Within TM, a (001) surface slab of AgIrMoW (about 10 Å thick (on the ordered crystal's own axes), with Ta for the outermost Mo) is found to have an electronic DOS in a window of about ±0.2 eV centered on the Fermi energy of 0.659 states/eV per atom. Within r2SCAN+SOC, TiTe$_4$(110) surface (P4/mcc, tetragonal) (13.7 Å film) is found to have an electronic DOS in a window of about ±0.2 eV centered on the Fermi energy of 0.301 states/eV per atom. Ag$_2$Pd(001) surface (Pnma, orthorhombic) (9.1 Å film) was studied in DFT-PBEsol, where its electronic DOS in a window of about ±0.2 eV centered on the Fermi energy equals 0.351 states/eV per atom. A (101) film of Fe6Co2N (about 8 Å thick (on the ordered crystal's own axes), with Mn for the outermost Co) was studied in DFT (r2SCAN), where its electronic DOS in a window of about ±0.2 eV centered on the Fermi energy equals 0.548 states/eV per atom, its spin polarization near E$_F$ equals -34.39 % and its maximum site-projected spin moment equals 4.176 Bohr magnetons. Within DFT-PBEsol, GaZnSr (P6$_3$/mmc, hexagonal) (remark: doubtful: it relaxed to a cell whose proportions differ from the given one's by over 8%) is found to have an electronic DOS in a window of about ±0.2 eV centered on the Fermi energy of 0.703 states/eV per atom, a modulus of rigidity (Hill average) of 19.83 GPa, a Young's modulus (Voigt–Reuss–Hill average) of 50.43 GPa, a stiffness matrix element C11 of 95.17 GPa, a stiffness matrix element C12 of 24.85 GPa and a stiffness matrix element C13 of 35.95 GPa. SnNi$_3$(100) surface (I4/mmm, tetragonal) (3.8 Å film) was studied in hybrid DFT (HSE06), where its electronic DOS in a window of about ±0.2 eV centered on the Fermi energy equals 0.543 states/eV per atom. Within hybrid DFT (HSE06), Al$_3$Ag$_4$(010) surface (Cm, monoclinic) (4.4 Å film) is found to have an electronic DOS in a window of about ±0.2 eV centered on the Fermi energy of 0.405 states/eV per atom. PtCaSi(010) surface (Pnma, orthorhombic) (8.7 Å film) was studied in r2SCAN+SOC, where its electronic DOS in a window of about ±0.2 eV centered on the Fermi energy equals 0.421 states/eV per atom. A (100) film of FeCo2Pt (about 7 Å thick, with Mn for the outermost Fe) was studied in DFT-PBEsol, where its electronic DOS in a window of about ±0.2 eV centered on the Fermi energy equals 1.102 states/eV per atom, its spin polarization near E$_F$ equals -53.73 % and its maximum site-projected spin moment equals 3.840 Bohr magnetons. A (10$\bar{1}$0) surface slab of Ni$_2$ZrSi (about 10 Å thick (on the ordered crystal's own axes), with Pd for the outermost Ni) was studied in hybrid DFT (HSE06), where its electronic DOS in a window of about ±0.2 eV centered on the Fermi energy equals 0.491 states/eV per atom. Within DFT (r2SCAN), RhSrBaGe(11$\bar{2}$0) surface (R3m, rhombohedral) (8.6 Å film) is found to have an electronic DOS in a window of about ±0.2 eV centered on the Fermi energy of 0.647 states/eV per atom. The (10-10) surface of layered LiMoO2 (R-3m) (8.0 Å film) was studied in DFT (r2SCAN) (remark: doubtful: the cells may differ in a second way, such as a distortion that only some of them made, so their differences needn't come from the stated change), where its electronic DOS in a window of about ±0.2 eV centered on the Fermi energy equals 0.251 states/eV per atom. The (001) surface of Pd2Ni (I4/mmm) (5.4 Å film) was studied in DFT-PBEsol, where its electronic DOS in a window of about ±0.2 eV centered on the Fermi energy equals 1.472 states/eV per atom, its spin polarization near E$_F$ equals -66.64 % and its maximum site-projected spin moment equals 0.920 Bohr magnetons. Within DFT (LDA), NiIr$_3$(110) surface (Pmmm, orthorhombic) (6.5 Å film) is found to have an electronic DOS in a window of about ±0.2 eV centered on the Fermi energy of 1.530 states/eV per atom. Within rev-vdW-DF2, NiIrTiSc(110) surface (F$\bar{4}$3m, cubic) (10.9 Å film) is found to have an electronic DOS in a window of about ±0.2 eV centered on the Fermi energy of 0.833 states/eV per atom. A (010) surface slab of IrMn$_2$ (about 7 Å thick, with Co for the outermost Ir) was studied in DFT-PBEsol (remark: doubtful: the cells may be in different spin or electronic states, so their differences needn't come from the stated change), where its electronic DOS in a window of about ±0.2 eV centered on the Fermi energy equals 1.232 states/eV per atom, its spin polarization near E$_F$ equals 9.93 % and its maximum site-projected spin moment equals 3.332 Bohr magnetons. Within DFT (r2SCAN), the (110) surface of SrY3In2 (Pmc21) (14.0 Å film) is found to have an electronic DOS in a window of about ±0.2 eV centered on the Fermi energy of 0.825 states/eV per atom. Al$_3$Co$_4$Fe(110) surface (P4/mmm, tetragonal) (6.0 Å film) was studied in DFT (r2SCAN), where its electronic DOS in a window of about ±0.2 eV centered on the Fermi energy equals 0.490 states/eV per atom, its spin polarization near E$_F$ equals -20.49 % and its maximum site-projected spin moment equals 3.131 Bohr magnetons. Within vdW-DF-C09, the (001) surface of Ni5Ga6 (Immm) (11.9 Å film) is found to have an electronic DOS in a window of about ±0.2 eV centered on the Fermi energy of 0.457 states/eV per atom. Within DFT (r2SCAN), Ag$_2$PtY(100) surface (I4/mmm, tetragonal) (4.0 Å film) is found to have an electronic DOS in a window of about ±0.2 eV centered on the Fermi energy of 0.611 states/eV per atom. ZnAuMgBa(11$\bar{2}$0) surface (R3m, rhombohedral) (4.7 Å film) was studied in HSE12s+SOC, where its electronic DOS in a window of about ±0.2 eV centered on the Fermi energy equals 0.571 states/eV per atom. Within MGGAC, Co5Pd2 (C2/m) is found to have an electronic DOS in a window of about ±0.2 eV centered on the Fermi energy of 0.741 states/eV per atom, a spin polarization near E$_F$ of -63.29 % and a maximum site-projected spin moment of 2.063 Bohr magnetons. AlNb$_4$B(101) surface (P4/mcc, tetragonal) (3.9 Å film) was studied in r2SCAN+rVV10, where its electronic DOS in a window of about ±0.2 eV centered on the Fermi energy equals 0.721 states/eV per atom. A (010) surface slab of Zn$_6$HfSc$_5$ (about 14 Å thick ({110} on the underlying cubic axes), with Lu for the outermost Sc) was studied in HSEsol, where its electronic DOS in a window of about ±0.2 eV centered on the Fermi energy equals 0.721 states/eV per atom. Within DFT (LDA), Pd$_4$Nb(100) surface (I4/m, tetragonal) (9.4 Å film) is found to have an electronic DOS in a window of about ±0.2 eV centered on the Fermi energy of 0.691 states/eV per atom. Within HISS, the (001) surface of TiTa5W6 (Immm) (20.3 Å film) is found to have an electronic DOS in a window of about ±0.2 eV centered on the Fermi energy of 0.789 states/eV per atom. Within hybrid DFT (HSE06), Zn$_2$Au$_3$Ti(110) surface (P4/mmm, tetragonal) (6.5 Å film) is found to have an electronic DOS in a window of about ±0.2 eV centered on the Fermi energy of 0.293 states/eV per atom, a spin polarization near E$_F$ of -4.22 % and a maximum site-projected spin moment of 1.464 Bohr magnetons. Within DFT (r2SCAN), NbHf$_2$Sc$_3$N$_6$(010) surface (C2/m, monoclinic) (4.7 Å film) is found to have an electronic DOS in a window of about ±0.2 eV centered on the Fermi energy of 0.554 states/eV per atom. Within hybrid DFT (HSE06), V$_5$Ti(100) surface (Cmmm, orthorhombic) (6.5 Å film) is found to have an electronic DOS in a window of about ±0.2 eV centered on the Fermi energy of 0.995 states/eV per atom. Within DFT-PBEsol, the (001) surface of Ni2Cu (C2/c) (8.1 Å film) is found to have an electronic DOS in a window of about ±0.2 eV centered on the Fermi energy of 1.649 states/eV per atom, a spin polarization near E$_F$ of -77.29 % and a maximum site-projected spin moment of 0.548 Bohr magnetons. The (010) surface of RhPd5 (Cmmm) (17.4 Å film) was studied in DFT (r2SCAN), where its electronic DOS in a window of about ±0.2 eV centered on the Fermi energy equals 1.932 states/eV per atom. Cu$_2$Pt$_3$Fe(010) surface (Cmmm, orthorhombic) (17.5 Å film) was studied in WC, where its electronic DOS in a window of about ±0.2 eV centered on the Fermi energy equals 0.688 states/eV per atom, its spin polarization near E$_F$ equals -37.86 % and its maximum site-projected spin moment equals 3.160 Bohr magnetons.